Computed values

formula & space group & system & method & remark & result \\
\hline
Ag$_2$NiSn & P4/nmm, #129 & (100) face, 4.2 Å thick film & PBEsol & - & work function 4.32 eV \\
ordered AlP$_{0.8}$As$_{0.2}$ & I$\bar{4}$, #82 & - & r2SCAN & doubtful: it includes the strain energy of another functional's geometry & E$_f$ -0.72 eV/atom \\
HgSbS$_3$ & P$\bar{1}$, #2 & - & PBE+D3(BJ) & - & E$_f$ -0.07 eV/atom \\
PtNiGe & Pmmn, #59 & - & PBEsol & - & a-axis length 2.796 angstrom; unit-cell edge length b 3.679 angstrom; c 7.971 angstrom; calculated density 13.22 g/cc; average nearest-neighbor distance ⟨d$_{NN}$⟩ 2.367 angstrom; smallest interatomic separation 2.338 angstrom \\
Ba$_4$HgCdSn$_2$ & R$\bar{3}$m, #166 & - & r2SCAN+rVV10 & - & E$_f$ -0.70 eV/atom \\
AlIn$_3$Sb$_3$N & R3m, #160 & - & MACE-MPA-0 (machine-learned potential) & - & mean atomic volume 28.0 A^3/atom \\
InAlP2 & P-4m2 & neutral Cu interstitial, 32-atom cell & PBE & - & largest displacement magnitude among host-lattice atoms 0.090 angstrom \\
Ga8Se5S3 & Cm & neutral Se vacancy (site 1 of 5), 32-atom cell, from the pure elements & LDA & doubtful: it includes the strain energy of another functional's geometry & formation enthalpy 3.02 eV \\
Co3Pt & Pm-3m & (111) surface, 8.3 Å film & PBEsol & - & work function 5.26 eV \\
SiCO$_4$ & - & thin film exposing the (010) face, about 8 Å thick, orientation given in the ordered crystal's axes, with selenium in place of the outermost oxygen & PBE & - & ionization potential 5.97 eV \\
K$_2$CdSiSe$_4$ & I$\bar{4}$, #82 & (100) face, 7.5 Å thick film & MACE-MPA-0 (machine-learned potential) & - & surface energy 0.19 J/m2 \\
ordered InSe$_{0.5}$S$_{0.5}$ & R3m, #160 & 2D form, 1 ML & SevenNet-l3i5+D3(BJ) (machine-learned potential) & - & E$_f$ -0.48 eV/atom \\
SiGe & Fm-3m & - & PET-OMAD-S (machine-learned potential) & - & v$_L$ (polycrystal) 5.391 km/s; polycrystalline shear wave velocity 2.838 km/s; Debye temperature (elastic) 365.6 K \\
RuIrPtNiAl$_4$ & Pmmm, #47 & Ag substituting for Pt, 1-in-4 replacement & MACE-MPA-0 (machine-learned potential) & - & substitution energy 1.90 eV \\
ScAlInN$_3$ & Cc, #9 & - & MACE-MPA-0 (machine-learned potential) & - & mean atomic volume 13.5 A^3/atom \\
HfVSe$_4$ & C2/m, #12 & - & rev-vdW-DF2 & - & average interlayer spacing 6.102 angstrom \\
Ta3Mo3N4 & P4mm & - & PBEsol & - & density of states within about 0.4 eV of the Fermi energy 0.334 states/eV per atom \\
AlBN$_2$ & Pmc2$_1$, #26 & (010) face, 5.0 Å thick film & LDA & - & ionization potential 5.39 eV \\
TiIrSi$_2$ & Pmn2$_1$, #31 & (100) face, 7.8 Å thick film & r2SCAN & - & work function 4.76 eV \\
Mg6S3Te2Se & P31m & (10-10) surface, 6.4 Å film & PBEsol+D3(BJ) & - & ionization potential 5.89 eV \\
wurtzite magnesium telluride & P6$_3$mc, #186 & (10$\bar{1}$0) face, 12.0 Å thick film & LDA & doubtful: it includes the strain energy of another functional's geometry & surface energy 0.42 J/m2 \\
MoWS4 & - & neutral S vacancy (next to 1 Mo and 2 W) in a sheet, 36-atom cell & GFN1-xTB (tight binding) & - & calculated max. energy gap near E$_F$ 1.181 eV; calculated ε(lowest unoccupied) − ε(highest occupied) 1.181 eV \\
K$_2$NaCl$_3$ & P$\bar{3}$m1, #164 & Se substituting for Cl (next to 6 K), biaxially strained by +1.5% in the (0001) plane ({111} in cubic notation), 16.7% replaced by selenium & BLYP & - & net spin magnetisation per cell 1 μB; largest single-site spin moment (m$_{max}$) 0.814 μB \\
Y$_6$ScGaN$_8$ & C2/m, #12 & neutral Sc on the Y site (site 1 of 3), 32-atom supercell & PBE & - & calculated max. energy gap near E$_F$ 0.388 eV; calculated ε(lowest unoccupied) − ε(highest occupied) 0.388 eV \\